DFT results

formula, space group, method, plasma energy [eV], RMS Fermi velocity [×10⁵ m/s], interconnect figure of merit ρλ [×10⁻¹⁶ Ω m²], lowest Drude plasma frequency [eV], maximum plasma frequency [eV], ρλ product along the best axis [×10⁻¹⁶ Ω m²]
Zn2Rh3Ti2, C2/m, r²SCAN, 3.77, 4.63, 18.0, 3.52, 4.15, 14.9
Au6Ca2Si3, P-62m, r²SCAN, 4.30, 5.91, 17.4, 3.49, 5.58, 10.8
Mg3AgGa2, P4/mmm, r²SCAN, 8.37, 13.0, 9.57, 7.53, 8.76, 8.94
GaCa2N, P21/m, r²SCAN, 3.72, 6.13, 24.4, 0.49, 5.62, 11.0
RuNiGe, Cm, r²SCAN, 3.59, 3.13, 13.1, 2.72, 4.09, 9.90
Ni2Ta3Zr, Fmm2, r²SCAN, 3.45, 2.67, 11.8, 3.09, 3.70, 10.5
Pt2Y3Si4, C2/m, r²SCAN, 3.19, 4.45, 23.4, 2.49, 3.53, 19.9
Pd3NiLa3, Imm2, r²SCAN, 2.97, 3.44, 20.9, 2.33, 3.28, 17.9